Computed values

Compound, Symmetry, Functional, Result
AgFe2Sc8, Imm2, r2SCAN meta-GGA, highest spin moment in any atom-centred sphere 2.36 μB; mean spin splitting ⟨ΔEs⟩ of the filled bands (topmost 1 eV) 0.023 eV; average spin splitting in the lowest 1 eV of unoccupied states 0.026 eV; maximal spin polarization P of the charge current 18 %; total energy of the lowest non-AM ordering minus that of the lowest AM ordering -11 meV per magnetic atom
Ba7Sr5W4N16, P21, r2SCAN shifted to the HSE06 gap, absorption threshold for vertical transitions at α = 1 μm⁻¹ 3.32 eV; computed absorption edge offset above Eg 0.10 eV; absorption threshold for vertical transitions at α = 10 μm⁻¹ 3.66 eV; absorption coefficient at 589 nm from direct transitions 0.00 per μm; theoretical maximum power conversion efficiency of a 0.5 μm thick solar cell from direct absorption 2.1 %
Ag2NiO3, P-3m1, r2SCAN+U, magnetization M 0.00 Bohr magnetons per atom
CsF6RbSe, P3m1, r2SCAN meta-GGA, "Eg (r2SCAN, no SOC) 4.63 eV"
BiCCa2La, P4/mmm, r2SCAN+rVV10, interband part of Im ε(ω) at a photon energy of 3 eV 13; interband part of Im ε(ω) at a photon energy of 5 eV 6.3
CaLaRu2Sn2, P4mm, r2SCAN meta-GGA, Ca 3d partial density of states at the Fermi level per eV per Ca atom 0.42; La 5d partial density of states at the Fermi level per eV per La atom 0.79; La 4f partial density of states at the Fermi level per eV per La atom 0.073; Ru 4d partial density of states at the Fermi level per eV per Ru atom 0.56; Sn 5s partial density of states at the Fermi level per eV per Sn atom 0.016; Sn 5p partial density of states at the Fermi level per eV per Sn atom 0.40
CO5Pr2, Cmcm, r2SCAN meta-GGA, electron DOS effective mass 1.7 m0; effective conduction band density of states (300 K) 5.8e+19 cm⁻³; energy separation to the next conduction band 0.00 eV; hole mass 1.9 m0; effective hole mass for density of states calculations 3.1 m0; effective valence band density of states (300 K) 1.4e+20 cm⁻³
Ag2Br7RbZn2, R32, r2SCAN + SOC, valence-band spin splitting Δv 0.00 meV; conduction band spin-splitting energy 0.00 meV
AgF11Pt2, I4/mcm, r2SCAN meta-GGA, principal EFG component Vzz at the Ag site 7.57 ×10²¹ V/m²; EFG asymmetry parameter η at the Ag site 0.00
CdP14Sn, Pnma, r2SCAN meta-GGA, Cd 4d orbital occupancy per atom 10; occupied Cd 4d band center relative to the valence band maximum -8.58 eV; Sn 5s orbital occupancy per atom 1.8; occupied Sn 5s band center relative to the valence band maximum -5.39 eV; Sn 5p orbital occupancy per atom 2.0; occupied Sn 5p band center relative to the valence band maximum -2.79 eV
NiPt4Si3Y2, P-4m2, r2SCAN meta-GGA, bare Drude plasma energy 3.98 eV; minimum Drude plasma frequency over polarization directions 2.21 eV; lowest-energy plasmon 17.26 eV; −ε1/ε2 at 633 nm 0.15; solar absorptance at zero transmittance 43 %; visible transmittance T_vis at a film thickness of 10 nm 33 %
Br2CDyHo, P3m1, r2SCAN+rVV10 shifted to the HSE06 gap, no(589 nm) 2.44; real part of the refractive index for E ∥ c at 589 nm 2.62